Sc<sub>6</sub>AsP<sub>2</sub>Te<sub>3</sub> (No. 12) was studied in r²SCAN, where its nearest neighbours (Sc–P) equals 2.64 Å, its nearest neighbours (Sc–As) equals 2.70 Å and its nearest neighbours (Sc–Te) equals 2.95 Å.
Within r2SCAN+rVV10, Pm<sub>2</sub>Br<sub>5</sub> (No. 11) is found to have an electron mass (along b) of 0.85 m_e, an electron mass (at 28° from [10−1]) of 3.7 m_e and an electron mass (along [101]) of 5.1 m_e.
Within r²SCAN, Ca<sub>3</sub>Ga<sub>2</sub>P<sub>4</sub> (No. 58) is found to have a bulk over shear modulus of 1.47, a longitudinal sound speed of 5.83 km/s, a transverse sound speed of 3.49 km/s, a mean sound speed of 3.86 km/s, a Debye temperature of 410 K and a minimum lattice thermal conductivity of 0.91 W/(m K).
Within r²SCAN, BaCuPd<sub>2</sub>F<sub>8</sub> (No. 2) is found to have an electron density of states mass of 18 m_e, an effective density of conduction states at 300 K of 1.9e+21 per cm³, a distance to the next conduction band of its spin of 0.67 eV, a hole mass of 16 m_e, a hole density of states mass of 11 m_e and an effective density of valence states at 300 K of 9.2e+20 per cm³.
K<sub>4</sub>CaSi<sub>3</sub>O<sub>9</sub> (No. 40) was studied in r²SCAN, where its formation energy equals -2.78 eV per atom.
YPtAg<sub>2</sub> (No. 139) was studied in r²SCAN, where its resistivity times mean free path along worst axis equals 18.1 ×10⁻¹⁶ Ω m².
Within r²SCAN, ScHf<sub>2</sub>Co<sub>4</sub>Si<sub>4</sub> (No. 71) is found to have an elastic constant (C11) of 290 GPa, an elastic constant (C12) of 125 GPa, an elastic constant (C13) of 98.3 GPa, an elastic constant (C22) of 322 GPa, an elastic constant (C23) of 81.7 GPa and an elastic constant (C33) of 367 GPa.
Tm<sub>6</sub>Zn<sub>23</sub> (No. 225) was studied in r²SCAN (remark: metallic, and in good metals electrons carry most of the heat), where its bulk over shear modulus equals 1.78, its longitudinal sound speed equals 4.24 km/s, its transverse sound speed equals 2.40 km/s, its mean sound speed equals 2.67 km/s, its Debye temperature equals 312 K and its minimum lattice thermal conductivity equals 0.77 W/(m K).
Ca<sub>2</sub>PaScBi<sub>4</sub> (No. 10) was studied in r2SCAN with spin–orbit coupling, where its r2SCAN gap with the coupling equals 0.11 eV.
Within r2SCAN+rVV10, Cu2IBr (I-42d) is found to have an energy above hull of 44 meV/atom, a cohesive energy of 3.03 eV/atom, a density of 5.68 g/cm³ and a formation energy with spin-orbit coupling of -0.221 eV/atom.
Within r²SCAN, Ba3YZn4 (P4/mmm) is found to have a wavelength (dip in reflectance) of 540 nm and a reflectance (dip in reflectance) of 51 %.
Zr<sub>3</sub>Cu<sub>3</sub>C (No. 227) was studied in r²SCAN, where its volume equals 15.2 Å³ per atom.